{"compound": "MgScPdIn", "space_group": "#216", "method": "HSE06", "remark": "without LO-TO splitting", "highest Γ-point phonon frequency [cm⁻¹]": 236}